First-principles data

Within r2SCAN+rVV10, WPbBaO6 in P312 (remark: doubtful) is found to have a hole mass (harmonic mean over directions) of 4.639 m_e.

AgSrSeCl in P4/nmm was studied in MGGAC, where its hole mass (harmonic mean over directions) equals 0.912 m_e.